Simulation summary

Rb3HPo [No. 221] by r2SCAN+rVV10 => density-of-states mass of conduction electrons 0.31 m0, electron effective density of states (Nc) at 300 K 4.4e+18 cm^-3, spacing of the two lowest CBs 0.56 eV, mh 1.2 m0, hole DOS effective mass 2.8 m0, Nv at 300 K 1.2e+20 cm^-3